| crystal | space group | system | theory | remark | result |
|---|---|---|---|---|---|
| tungsten disilicide (WSi2) | I4/mmm | Ta_W defect | PBEsol on r²SCAN geometries | not checked against measurements; may not be converged with the cell's size | solution energy (against bulk Ta and bulk W) -0.24 eV |
| excess Ca atom in non-crystalline Al2O3 | - | charge +2, Fermi level at mid-gap, mean over cells' lowest sites | r²SCAN+rVV10 on r²SCAN geometries | not checked against measurements; a learned potential made the glass; the glass settled further in some cells | solution energy (against bulk Ca) -3.49 eV; solution energy (against a free Ca atom) -5.72 eV |